Simulation summary

* (10-14) Ba1 Cs4 I5 surface (R-3m): r2SCAN surface energy per unit area 0.13 J m⁻²
* (111) Nd1 Ni1 Pt2 Si1 surface (P4mm), non-spin-polarized: r2SCAN surface energy per unit area 1.38 J m⁻²